HfLaN2 (R-3m)
functional: r2SCAN, for the best-conducting or the mean polarisation
ħω at interband Im ε = 1 (best-conducting or mean polarization): 0.52 eV
lowest plasmon energy (best-conducting or mean polarization): 2.10 eV

VCr2BaO6 (Cmcm), temperature: 300
functional: Boltzmann equation in PET-OMat, on a structure that the potential relaxed and DFT didn't
mean relative phonon linewidth at 300 K (BTE, machine-learning potential): 1.47 %
κ_C/(κ_P + κ_C) at 300 K (phonon BTE, ML potential): 6.72 %
relative contribution of four-phonon processes to the scattering of heat-carrying modes at 300 K, from the Boltzmann transport equation with a machine-learned potential: 4.3 %
cutoff MFP giving half of the total lattice thermal conductivity at 300 K by the BTE with a machine-learned force field: 12.8 nm

H4BN (Amm2)
functional: r2SCAN+rVV10
formation energy: -0.41 eV per atom

(211)-oriented BiSF surface (P4/nmm)
functional: DFT-PBEsol
surface energy γ: 0.37 J m⁻²

Ta2ZrCaO2N4 (P1)
functional: DFT-r2SCAN
formation energy: -2.05 eV per atom

LiSiBS4 (I-4)
functional: DFT-r2SCAN
reflectivity at 58.4 nm (TDDFT): 13.6 %
reflectivity at 30.4 nm (TDDFT): 0.28 %
TD-DFT optical penetration depth δ_p at λ = 58.4 nm: 15.6 nm
TD-DFT optical penetration depth δ_p at λ = 30.4 nm: 237.4 nm

Pt2HfO6 (Pnnm)
functional: r2SCAN, at 300 K with vibrations
r2SCAN volume at 300 K including vibrational effects: 11.45 Å³ per atom

MgSnSb2 (I-42d), (100) surface
functional: DFT-r2SCAN
surface energy γ: 0.52 J m⁻²